Simulation summary

compound; symmetry; system; functional; result
GaOZr3; Cmcm, No. 63; -; r²SCAN; bulk modulus 153 GPa
AlMnY; Imma, No. 74; -; r²SCAN; formation energy -0.4 eV per atom
In2S2Te; Cc, No. 9; light: lamp, lifetime: 1, gap: HSE06, bands: semilocal; AMSET (on r2SCAN's bands); "mobility of electrons in the cell 121.3 cm²/(V s); mobility of holes in the cell 8.3 cm²/(V s)"
ZrNiBi; F-43m; -; r²SCAN; magnetic moment 0.0 μB per atom